Computed values

GeSiTe3 in C2 by HSE => computed electronic band gap 1.7 eV
Ba3Pb3Ti5SnO18 in No. 8 by r²SCAN => computed electronic band gap 2.6 eV
GaAsHBr in No. 156 by HSE06+D3 => computed electronic band gap 2.0 eV
paraelectric lithium tantalate by r²SCANh => computed electronic band gap 4.6 eV; vs observed: LiTaO3 (R3c): band gap 4.6 eV